Computed values

- 3C-SiC in F-43m, Li on C's site, charge +3, Li relaxed off the site, like an interstitial beside a vacancy: r2SCAN Li–C distance for the 3 nearest C atoms among the neighbors of Li and of its initial site 1.94 Å, longitudinal force constant between Li and each of the 3 nearest C atoms neighboring it or its starting site 4.7 eV/Å², Li–Si distance for the 3 nearest Si atoms among the neighbors of Li and of its initial site 2.31 Å, longitudinal force constant between Li and each of the 3 nearest Si atoms neighboring it or its starting site 4.4 eV/Å², d(Li–Si) for the 4th–6th nearest Si atoms among those neighbouring Li or its original site 2.35 Å, k_stretch(Li–Si) for the 4th–6th closest Si to Li among those adjacent to it or to its initial site 3.6 eV/Å²